At the rev-vdW-DF2//r2SCAN+rVV10 level, the reaction SiH3* → SiH2* + H* (further dissociation; following SiH4 → SiH3* + H*; the grafted Si is bonded to one Al of the surface) on Al(111) clean surface (1.10 nm² cell) (remark: not checked against measurements; other bonds change too) shows a reverse barrier of 0.31 eV.

According to HSE06 on r2SCAN geometries, Si-doped Zn$_2$SnO$_4$ (P$_{4122}$), 12.5% Si_Zn, 3.1×10²¹ cm⁻³ (periodic array of neutral dopants, site beside 4 O, at the undoped r2SCAN lattice, site symmetry 1, no spin-orbit coupling) (remark: not checked against measurements; the host is distorted throughout the cell) has a shift on doping of the lowest level into which the valence band edge splits of -0.449 eV, a spectral weight of the lowest level into which the valence band edge splits of 8 %, a shift on doping of the second-lowest level into which the valence band edge splits of -0.021 eV, a spectral weight of the second-lowest level into which the valence band edge splits of 19 %, a shift on doping of the third-lowest level into which the valence band edge splits of 0.190 eV and a spectral weight of the third-lowest level into which the valence band edge splits of 26 %.

According to r2SCAN ΔSCF, an O atom (neighbours Zn at 1.99 Å (which has 4 O), In at 2.09 Å (6 O), In at 2.11 Å (4 O), In at 2.22 Å (6 O); 3.51 Å from the defect) at an O vacancy (charge 0; the missing O was bonded to 3 In; nearest metals In at 1.7 Å, In at 2.1 Å, In at 3.4 Å, In at 3.6 Å and In at 3.8 Å) in amorphous InZnO_x (In/Zn = 2/1) (remark: not checked against measurements; a learned potential made the glass; it may ionize in a larger cell) has a core-level O 1s binding-energy shift (relative to its element's mean in the defect-free film) of -0.20 eV.

According to binary-encounter-Bethe (BEB) theory on G0W0 levels//ωB97X-D3(BJ), gaseous InHMe2 (name: hydridodimethylindium) (remark: not checked against measurements) has an electron energy at the peak of the ionization cross section of 72 eV.

According to harmonic transition-state theory on optB88-vdW//rev-vdW-DF2, Al(acac)(CH$_3$)$_2$* → Al(acac)(CH$_3$)* + CH$_3$* on Ni(111) (acac: acetylacetonate) (remark: the same calculation in rev-vdW-DF2 missed its lab check on barriers; a pose with a barely broken bond is lower; DFT didn't follow the whole path) has a log10 of the forward rate constant in s⁻¹ (200 °C) of 9.9, a log10 of the forward rate constant in s⁻¹ (300 °C) of 10.2 and a log10 of the forward rate constant in s⁻¹ (400 °C) of 10.5.

At the r2SCAN with half a core hole level, a hydroxyl's O at interstitial H (charge +1) in a-In–Ga–Zn–O with cation ratio In:Ga:Zn = 2:1:2 (remark: such values missed their lab check; a learned potential made the glass; some sites aren't minima in HSE06; some sites include a lasting rearrangement of the glass) shows a shift of the onset of the O K-edge absorption (relative to the same atom without the defect, mean over 28 sites) of 1.97 eV, a shift of the onset of the O K-edge absorption (relative to the same atom without the defect, lowest of 28 sites) of 1.30 eV, a shift of the onset of the O K-edge absorption (relative to the same atom without the defect, highest of 28 sites) of 2.91 eV, a scatter (1σ) of the shift of the onset of the O K-edge absorption (over 28 sites) of 0.47 eV, a shift of the onset of the O K-edge absorption (relative to the same atom without the defect, mean over the 4 sites where it's bonded to 2 In) of 1.99 eV and a shift of the onset of the O K-edge absorption (relative to the same atom without the defect, mean over the 3 sites where it's bonded to 2 In and 1 Ga) of 1.78 eV.

At the LAK on r2SCAN geometries level, an In atom (bonded to 4 O; 3.63 Å from the defect) at an O vacancy holding one H (charge +1; as H on metal; the missing O was bonded to 3 In; nearest metals In at 2.0 Å, In at 2.0 Å, In at 2.2 Å, Zn at 3.3 Å and In at 3.6 Å) in amorphous In-Zn oxide (In:Zn = 5:1) (remark: such values missed their lab check, which had only other elements; a learned potential made the glass) shows a quadrupole coupling C_Q of ¹¹⁵In of 270 MHz.

According to B3LYP-D4/C-PCM, the first transition state in the aqueous cleavage of the Ti-O bond of Ti(OH)F2-OTi(OH)3 (a cluster model of TiO2) by HF (3 further explicit waters, etchant at 1 mol/L, a path on which the metal first binds the new group; at this point: Ti-F forms and H transfer) has a Ti-O distance (bond to the leaving group) of 1.998 Å, a magnitude of the imaginary frequency of 136 cm-1, a Ti-F distance (forming bond) of 2.399 Å and an angle between the forming bond and the bond to the leaving group of 85 degrees.

According to HSE06, a complex of one oxygen vacancy and 2 fluorine atoms near the interface of orthorhombic-phase HfO$_2$(100) on amorphous SiO$_2$ (0.7 Å into the orthorhombic HfO2 from interface 1) (remark: one site in one model; not checked against measurements) has a binding energy (positive if bound) relative to 2 free F atoms (Fermi level at the CBM of orthorhombic HfO2) of 11.93 eV.

According to r2SCAN, a Ga atom (bonded to 5 O; 2.56 Å from the defect) at interstitial H (charge -1; as a hydroxyl; nearest metals Ga at 2.4 Å, Ga at 2.6 Å, Zn at 2.7 Å, Ga at 2.8 Å and In at 3.0 Å) in a-In–Ga–Zn–O with cation ratio In:Ga:Zn = 1:4:1 (remark: not checked against measurements; a learned potential made the glass; it may ionize in a larger cell; metals trap two of the electrons, and in HSE06 such forms are almost never as stable as charge +1; without the cell's charged background, about 0.2 eV higher per unit of positive charge; with the core hole its sign may differ) has an initial-state Ga 1s binding-energy shift (relative to its element's mean in the defect-free film) of 0.38 eV and an initial-state Ga 1s binding-energy shift (relative to the same atom without the defect) of 0.01 eV.

According to PBEsol ΔSCF on r2SCAN+rVV10 geometries, a surface O atom (bonded to In, and to Ta of the adsorbate; 1.0 Å above the adsorbate-free surface's top heavy atom) beside reacted TaCl5 (split into Cl4Ta (on In and O) and Cl (on In)) on pristine bixbyite-type In$_2$O$_3$(111) (coverage 0.56 per nm²) (remark: its lab check passed, but had no case like this; other products may be lower) has a core-level O 1s binding energy (from the vacuum level of the adsorbate-free surface, calibrated to one measured line) of 535.70 eV and a core-level O 1s binding-energy shift (relative to the substrate's own line) of 0.59 eV.

According to DD-PBE0 on HSE06 geometries, substitutional Pt neighboring substitutional S in c-silicon (charge +1, spin 1/2, about C1 symmetry, nucleus: Pt with 3 Si at 2.33 to 2.35 Å and 1 S at 2.45 Å, part of the defect and with the most spin) has a net spin on the atom (in its Voronoi cell) of 0.224 electrons.

According to HSE06-D3(BJ)//r2SCAN+rVV10, the etch step HCl(g) → Cl (on 1 Zr) + H (on 1 O) (HCl splitting its H-Cl bond, starting over Zr and O) on fluorinated monoclinic ZrO2(001), with 7.5 bridging F per nm² (1.07 nm² cell) has a calculated gap of the thin slab with its surface states (before the step) of 5.55 eV, a highest occupied level of the slab (before the step, relative to vacuum) of -8.92 eV, a lowest unoccupied level of the slab (before the step, relative to vacuum) of -3.36 eV and a calculated gap of the thin slab with its surface states (with the products adsorbed) of 4.81 eV.

According to PBEsol ΔSCF on HSE06 geometries, an In atom (bonded to 3 O at 2.15 to 2.45 Å; 1.6 Å from the defect's centre; 0.5 Å into the amorphous In3GaZn2O8 from the interface) at an O vacancy (charge 0; 0.7 Å into the amorphous In3GaZn2O8 from the interface) in a stack of HfO$_2$ on In$_3$GaZn$_2$O$_8$ (both amorphous) (remark: atoms' shifts narrowly missed their lab check; one small model of the interface) has a core-level In 3d binding-energy shift (relative to the same atom without the defect) of -0.54 eV, an initial-state part of the In 3d shift (relative to the same atom without the defect) of -0.12 eV and a final-state (screening) part of the In 3d shift (relative to the same atom without the defect) of -0.42 eV.

At the DD-PBE0 + transition-state theory with r2SCAN prefactors level, H at an interstitial site in amorphous In-Si oxide (In:Si = 5:1 at. ratio) (155-atom sample no. 3) (remark: a learned potential made the glass; the activation energy is too high, to judge by measurements on In-Ga-Zn oxides) shows a log10 of the defect's diffusivity in cm²/s (charge +1, at 100 °C) of -21.0, a log10 of the defect's diffusivity in cm²/s (charge +1, at 200 °C) of -16.8, a log10 of the defect's diffusivity in cm²/s (charge +1, at 300 °C) of -14.1 and a log10 of the defect's diffusivity in cm²/s (charge +1, at 400 °C) of -12.1.

At the HSE06 on r2SCAN+rVV10 geometries level, monoclinic (P21/c) ZrO2 with N on 3.12% of the anion sites and H on 3.12% of the anion sites (stress-free, Zr32O60N2H2 cell) (remark: not checked against measurements) shows a highest filled level relative to the polar Pca21 phase's (aligned at the anions) of -0.08 eV and a lowest empty level relative to the polar Pca21 phase's (aligned at the anions) of -0.16 eV.